Simulation summary

Crystal  Space group  System  Theory  ΔE relative to the P-3m1 ordered structure (67% unlike pairs) [meV atom⁻¹]
FeMo2  P-3m1  P-3m1 order with 50% unlike pairs  PET-OMat-S (machine-learned potential)  -3.540